{"formula": "monoclinic FePt5", "sg": "No. 12", "case": "ε_biax = +1% in the (100) plane", "xc": "PET-OMat-S (machine-learned potential)", "ΔE vs. the undeformed cell [meV atom⁻¹]": 2.120, "average in-plane stress (σxx + σyy)/2 (tensile > 0) [GPa]": 2.167}
{"formula": "tetragonal CoCuAuNi2", "sg": "No. 99", "case": "+1.6% equibiaxial strain in (001), other strain components zero", "xc": "EAM (force field)", "ΔE vs. the undeformed cell [meV atom⁻¹]": 5.234, "average in-plane stress (σxx + σyy)/2 (tensile > 0) [GPa]": 4.048}
{"formula": "Co3Cu3Al2", "sg": "Amm2", "case": "+0.75% biaxial strain in the (001) plane", "xc": "MACE-MPA-0 (machine-learned potential)", "ΔE vs. the undeformed cell [meV atom⁻¹]": 0.983, "average in-plane stress (σxx + σyy)/2 (tensile > 0) [GPa]": 1.750}
{"formula": "Nb6AlGaC2", "sg": "Amm2", "case": "+3% biaxial strain in the (010) plane, other dimensions held", "xc": "DFT-r2SCAN", "ΔE vs. the undeformed cell [meV atom⁻¹]": 34.17, "average in-plane stress (σxx + σyy)/2 (tensile > 0) [GPa]": 11.35}
{"formula": "rhombohedral Bi2Se2Te", "sg": "No. 160", "case": "ε_biax = +3% in the (0001) plane", "xc": "r2SCAN+D3(BJ)", "ΔE vs. the undeformed cell [meV atom⁻¹]": 13.23, "average in-plane stress (σxx + σyy)/2 (tensile > 0) [GPa]": 2.240}
{"formula": "La2TaNbO8", "sg": "C2", "case": "+0.8% biaxial strain in the (100) plane", "xc": "DFT-r2SCAN", "ΔE vs. the undeformed cell [meV atom⁻¹]": 0.681, "average in-plane stress (σxx + σyy)/2 (tensile > 0) [GPa]": 1.213}
{"formula": "rhombohedral KSmSe2", "sg": "No. 166", "case": "-2% uniaxial deformation along [11-20]", "xc": "PET-OMat-S (machine-learned potential)", "ΔE vs. the undeformed cell [meV atom⁻¹]": 2.371, "σ_uniaxial (tensile > 0) [GPa]": -1.223}
{"formula": "orthorhombic Sc2Te3", "sg": "No. 70", "case": "ε_biax = +1% in the (100) plane", "xc": "MACE-MPA-0 (machine-learned potential)", "ΔE vs. the undeformed cell [meV atom⁻¹]": 1.287, "average in-plane stress (σxx + σyy)/2 (tensile > 0) [GPa]": 0.659}